First-principles data

amorphous InZnO_x (In/Zn = 1/2), Zn atom (bonded to 4 O; 3.30 Å from the defect) at an O vacancy holding two H (charge +2; as one H on metal and a hydroxyl; the missing O was bonded to 1 In and 3 Zn; nearest metals Zn at 1.9 Å, Zn at 2.0 Å, In at 2.2 Å, Zn at 2.2 Å and Zn at 2.8 Å)
functional: DFT (r2SCAN)
remark: such values missed their lab check; a learned potential made the glass
⁶⁷Zn quadrupolar coupling constant C_Q: 20.5 MHz
EFG tensor asymmetry: 0.23

aqueous ligand substitution [Pt(OH)4(H2O)2] + C6H5N3 → [Pt(C6H5N3)(OH)4(H2O)] + H2O, ligand, in any protonation state: benzotriazole
functional: PBE0-D3(BJ)/SMD//B3LYP-D4 with no outer waters
remark: not checked against measurements, and ωB97M-V/SMD's mean absolute error on binding constants is 9.3 log units
base-10 logarithm of the equilibrium constant at 25 °C: 7.4

reduction half-reaction of [WOCl2(OH)2(H2O)]⁻ in aqueous solution, [WOCl2(OH)2(H2O)]⁻ + H⁺ + e⁻ → [WCl2(OH)3(H2O)]⁻
functional: PBE0-D3(BJ)/SMD//B3LYP-D4 with no outer waters
remark: the same calculation in ωB97M-V/SMD missed its lab check; the method's mean absolute error on like measurements is 0.38 V
standard potential E° vs. SHE: -0.69 V

gas-phase reaction InH2(SiH3) → InH + SiH4
functional: PBE0-D3(BJ)
remark: not checked against measurements
entropy of reaction at 298 K and 1 bar: 95 J/(mol K)

Si-Si bond cleavage in SiH(SiH3)2-SiH3 (a cluster model of silicon) by HF2⁻ in aqueous solution, 6 additional explicit water molecules, 1 M etchant, associative mechanism
functional: ωB97M-V/SMD//B3LYP-D4
remark: this method missed its lab check; rough, as its top isn't a saddle
Gibbs free energy barrier at 25 °C (largest rise from the reactants or any preceding minimum): 123.8 kJ/mol
log10 of the pseudo-first-order Eyring rate constant per bond in s⁻¹ at 25 °C and 1 mol/L etchant: -8.9
per-bond log_10(k_TST/L mol⁻¹ s⁻¹) at 25 °C in the dilute limit: -8.9

bare β-Mo2N-type tetragonal W2N(001), ordered monolayer of the thiol C18H38S (R-SH → RS* + ½ H2, R = octadecyl), grafting density 5.46 molecules/nm², 1 per simulation cell
functional: optB88-vdW on rev-vdW-DF2 geometries
remark: not checked against measurements; noisy by about 0.05 eV
work function of the bare surface: 4.23 eV

bare hexagonal La2O3(0001), etch step *La + *OH + HBr(g) → *La-Br + H2O(g) (HBr turning OH into H2O; once the site has reacted with 1 HBr), 1.20 nm² cell
functional: HSE06-D3(BJ)//r²SCAN+rVV10
remark: not checked against measurements
energy of reaction for infinitely separated reactants and products: -0.85 eV

titanium disilicide (Fddd), antimony interstitial migration, c > b > a
functional: PBEsol on r²SCAN geometries
remark: not checked against measurements
E_m (3D): 2.17 eV
highest saddle-point energy along the Sb diffusion path relative to bulk Sb: 5.43 eV

ZnF2(110) slab, reaction Zn(OH)2* → Zn vacancy + Zn(OH)2(g) at a top Zn atom (originally bonded to 5 F), simulation cell with a 1.65 nm² cross-section parallel to the surface
functional: HSE06-D3(BJ)//r²SCAN+rVV10
remark: not checked against measurements
energy change on desorption of the etch product: 4.07 eV

amorphous HfO2 film on amorphous In3GaZn2O8, Ga atom (bonded to 4 O at 1.80 to 1.94 Å; 3.7 Å from the defect's centre; 1.1 Å into the amorphous In3GaZn2O8 from the interface) at an O vacancy with added 2 H (charge +4; 0.3 Å into the amorphous In3GaZn2O8 from the interface) in a stack
functional: r²SCAN ΔSCF on HSE06 geometries
remark: atoms' shifts narrowly missed their lab check; one small model of the interface; includes a wider rearrangement of the stack; the passivant doesn't stay bonded at the defect
defect-induced shift in the Ga 2p binding energy of the same atom: 0.84 eV

the gas-phase ion-pair formation e⁻ + Cr(C2H4)(CO)5 → Cr(C2H4)(CO)4⁻ + CO⁺ + e⁻
functional: r²SCAN-D4//ωB97X-D3(BJ)
remark: not checked against measurements
thermochemical reaction threshold ΔE(0 K): 13.59 eV

amorphous In-Ga oxide (In:Ga = 2:1), In atom (with a share of the trapped electrons; neighbours O at 2.09, 2.13, 2.24 and 2.31 Å; nearest metal Ga at 2.95 Å; 2.21 Å from the defect) at an O vacancy holding one H (charge -1; as H on metal; the missing O was bonded to 4 In; nearest metals In at 2.1 Å, In at 2.2 Å, In at 2.3 Å, In at 2.4 Å and Ga at 2.7 Å)
functional: DFT (r2SCAN)
remark: such values missed their lab check, which had only other elements; a learned potential made the glass; it may ionize in a larger cell; metals trap two of the electrons, and in HSE06 such forms are almost never as stable as charge +1
¹¹⁵In quadrupolar coupling constant C_Q: 94 MHz
EFG tensor asymmetry: 0.78

amorphous In-Ga oxide (In:Ga = 1:5), O atom (bonded to 2 In and 1 Ga; 3.70 Å from the defect) at interstitial H (charge +1; as a hydroxyl; nearest metals Ga at 2.4 Å, Ga at 2.5 Å, Ga at 2.9 Å, In at 3.0 Å and Ga at 3.1 Å)
functional: DFT (r2SCAN)
remark: not checked against measurements; a learned potential made the glass; includes a lasting rearrangement of the glass; without the cell's charged background, about 0.2 eV higher per unit of positive charge; with the core hole its sign may differ
O 1s XPS binding energy shift (initial-state approximation) referenced to the mean of all O sites in the defect-free film: -0.19 eV
O 1s binding energy shift in the initial-state approximation, relative to the same atom without the defect: -0.15 eV

reaction Ni(EtCp)2* → Ni(EtCp)* + (EtCp)* on Al/Ni-terminated NiAl(110) precovered with 11.0 H per nm², 1.64 nm² of surface per periodic cell
functional: harmonic transition-state theory on RPBE//rev-vdW-DF2
remark: any barrier to entering the layer is left out; may be too fast, as any rise to the separated fragments isn't counted
log10(reaction probability per collision from the gas) at 300 °C, site blocking by the layer ignored: -21.1

silicon-rich hydrogenated amorphous silicon nitride (SiN:H) with 13% H (modelled as Si52N56H16), reaction Si-H + HCl → Si-Cl + H2 of one molecule with one Si-H bond, at one 1.48 Å bond picked for a low transition state, with the attacked Si bonded to 1 H and 3 N, and the leaving H to 1 Si
functional: r²SCAN+rVV10
remark: this method missed its lab check on reaction energies; the glass is a bond-switching model
G(products) − G(reactants) at 25 °C with the by-product in the gas phase and each gas at 1 bar: -0.80 eV
G(products) − G(reactants) at 400 °C with the by-product in the gas phase and each gas at 1 bar: -0.71 eV
G(products) − G(reactants) at 900 °C with the by-product in the gas phase and each gas at 1 bar: -0.61 eV

a shorted capacitor of polar (Pca21) Hf0.5Zr0.5O2 (001) between Ta-ended TaN(111) electrodes, 8 cation planes thick, ordered alloy, rock-salt TaN strained to fit the film, abrupt single-domain model, polarization counted from cubic fluorite, with 1/2 O added and 1/2 H added for each outermost cation at its top interface, at the bottom electrode
functional: LDA on r²SCAN+rVV10 geometries
remark: the same calculation in r2SCAN+rVV10 missed its lab check; an electrode reconstructed; a band edge may be pinned at the Fermi level; includes any change in the interface's bonding
electron barrier change ΔΦ_n upon polarization switching (away from the electrode minus toward it): -0.73 eV